Simulation summary

1. SiO2/Si(001), Si atom (bonded to 1 C at 1.86 Å and 3 Si at 2.33 to 2.40 Å; bonded to the added C; 0.7 Å into the Si from the interface) at a Si dangling bond (backed by three Si, a model of the Pb1 centre) with added CH3 (charge 0; 0.5 Å into the amorphous SiO2 from the interface) in a stack: HSE06 (remark: one small model of the interface) intrinsic-atomic-orbital (IAO) charge of Si (ground state) 0.21 e
2. amorphous SiO2 on amorphous InGaZnO4 (model 2), Si atom (bonded to 4 O at 1.59 to 1.68 Å; 2.3 Å from the defect's centre; 2.5 Å into the amorphous SiO2 from the interface) at interstitial H (charge +1; 2.8 Å into the amorphous SiO2 from the interface) in a stack: HSE06 (remark: one small model of the interface) intrinsic-atomic-orbital (IAO) charge of Si (ground state) 1.82 e
3. Si4O5N2/Si(001), Si atom (bonded to 4 Si at 2.31 to 2.35 Å; 2.8 Å from the defect's centre; 5.1 Å into the Si from the interface) at interstitial H (charge +1; 5.4 Å into the Si from the interface) in a stack: HSE06 (remark: one small model of the interface) intrinsic-atomic-orbital (IAO) charge of Si (ground state) 0.00 e